## ScSeF [C2/m]
DSH results
calculated smallest direct gap: 3.135 eV